Simulation summary

With r²SCAN+rVV10, we obtain for acetic acid adsorbed on Si(110), with one H on each top Si atom (coverage 0.80 per nm², reacted: C2H5O2 (with H from the surface, on Si)) (remark: not checked against measurements; other products may be lower) a reactive adsorption energy from the gas (negative if exothermic) of -1.05 eV.

Calculations on CF₂ on am-SiO₂ with a surface OH concentration of 4.1×10¹⁴ cm⁻² (coverage 0.69 per nm², reacted: its C on 1 O and 1 Si, inserted into a surface bond, and in the surface 1 Si-O bond opened) with rev-vdW-DF2//r²SCAN+rVV10 (remark: the same calculation in r2SCAN+rVV10 missed its lab check; one small patch, and a learned potential made the glass; the surface is metastable, as it has a lower form; other products may be lower) yield a reactive adsorption energy from the gas (negative if exothermic) of -1.60 eV.

Calculations on hydroxylated monoclinic HfO₂(1̄11) with 2.3 terminal OH, 2.3 bridging OH and 2.3 H₂O per nm², with HBr adsorbed (coverage 0.76 per nm², reacted: split into Br (on Hf) and H (on O), 1 Br-H bond opened) with ωB97M-V//r²SCAN+rVV10 (remark: not checked against measurements; other products may be lower) yield a reactive adsorption energy from the gas (negative if exothermic) of -1.69 eV.